First-principles data

When BaYPt₂ [No. 123] is calculated with r2SCAN, the compression modulus is 73 GPa.

We ran r2SCAN on Nb₆PtAg [No. 200] and found that its compression modulus is 195 GPa.

When YCr₃(BO₃)₄ [No. 155] is calculated with r²SCAN+U, the compression modulus is 193 GPa.

When SrYAgTe3 [P21/m] is calculated with r²SCAN+rVV10, the compression modulus is 40 GPa.

When YVMnSi2 [I-4m2] is calculated with r2SCAN, the compression modulus is 102 GPa.

When V₂Ru₃Ir₃ [No. 6] is calculated with r2SCAN, the compression modulus is 321 GPa.

We ran r2SCAN on Ba₂Pd₄InGe₃ [No. 115] and found that its compression modulus is 80 GPa.

We ran r2SCAN on Y4As2PSe [P2/m] and found that its compression modulus is 85 GPa.

When C₁₃H₁₉NO₃ [No. 4] is calculated with r²SCAN+rVV10, the compression modulus is 14 GPa.

When Ga3AlN4 [Pm] is calculated with r2SCAN, the compression modulus is 201 GPa.

We ran r2SCAN on Sc₄TiPt₅ [No. 123] and found that its compression modulus is 154 GPa.

When Zr₅Fe₄Ru [No. 123] is calculated with r2SCAN, the compression modulus is 140 GPa.

We ran r2SCAN on Ti₂As [No. 139] and found that its compression modulus is 144 GPa.

We ran r2SCAN on ScPd₂Al₂ [No. 12] and found that its compression modulus is 115 GPa.

When Y₇Pd₃ [No. 186] is calculated with r2SCAN, the compression modulus is 58 GPa.

When LaAg₆Zn₂ [No. 123] is calculated with r2SCAN, the compression modulus is 84 GPa.

When AgAlSbS4 [Imma] is calculated with r2SCAN, the compression modulus is 73 GPa.

When La₂YAs₃ [No. 139] is calculated with r²SCAN+rVV10, the compression modulus is 74 GPa.

When V₃Ni₄As₄ [No. 6] is calculated with r2SCAN, the compression modulus is 138 GPa.

We ran r2SCAN on NbRu5Ga4 [P4/mmm] and found that its compression modulus is 229 GPa.

We ran r²SCAN+rVV10 on BaZnAs₂ [No. 139] and found that its compression modulus is 56 GPa.

We ran r²SCAN+U+rVV10 on RbTiI₃ [No. 1] and found that its compression modulus is 15 GPa.

We ran r2SCAN on Cr₄AlB₆ MAB phase and found that its compression modulus is 230 GPa.

We ran r2SCAN on CrFe4Rh5 [P4/mmm] and found that its compression modulus is 207 GPa.